Computed values

Q: What does r²SCAN give for the •Si≡N3 defect near the Si$_{3}$N$_{4}$/GaN(1$\bar{1}$00) interface (distance from interface 1 into the amorphous Si$_{3}$N$_{4}$: 4.5 Å) (remark: one site in one model; one charge is only metastable; the same calculation in HSE06 missed its lab check)?
A: The thermodynamic charge-state transition energy (+1/0) from the valence band top of GaN is 2.47 eV, the thermodynamic charge-state transition energy (+1/-1) from the valence band top of GaN is 2.59 eV and the thermodynamic charge-state transition energy (0/-1) from the valence band top of GaN is 2.70 eV.

Q: What does HSE give for N on O's site near the interface of SiO2 on the polar faces of GaN (5.8 Å into the amorphous SiO2 from interface 1, the Ga face, (0001), of GaN against SiO2, at a site bonded to 2 Si) (remark: one site in one model; this method missed its lab check)?
A: The thermodynamic charge-state transition energy (+1/0) from the valence band top of GaN is 0.41 eV, the distance below the GaN CBM of the Fermi level at which charge states +1 and 0 have equal formation energy is 2.80 eV, the ε(+1/0) − E$_{VBM}$, a-SiO$_{2}$ is 1.48 eV, the E$_{C}$ − E$_{t}$ (+1/0, a-SiO$_{2}$) is 6.00 eV, the thermodynamic charge-state transition energy (0/-1) from the valence band top of GaN is 2.65 eV and the distance below the GaN CBM of the Fermi level at which charge states 0 and -1 have equal formation energy is 0.56 eV.